| crystal | case | functional | remark | relaxation energy (charge +4, from the geometry of charge +3) [eV] | Huang Rhys factor (charge +4, from the geometry of charge +3) | effective phonon energy (charge +4, along the +4/+3 configuration coordinate) [meV] | relaxation energy (charge +3, from the geometry of charge +4) [eV] | Huang Rhys factor (charge +3, from the geometry of charge +4) | effective phonon energy (charge +3, along the +4/+3 configuration coordinate) [meV] |
|---|---|---|---|---|---|---|---|---|---|
| monoclinic HfO2 | S_O defect, O site surrounded by 3 Hf atoms averaging 2.08 Å away, m_tot(q = +4) = 0 μB, m_tot(q = +3) = 1 μB, q = +3 not in its ground-state configuration | HISS | it has rearranged away from the named sites; the same atoms are lower as another defect; a lower electronic state was found; one charge is never the lowest (negative U); such values missed their lab check | 3.17 | 49 | 63 | 1.96 | 81 | 22 |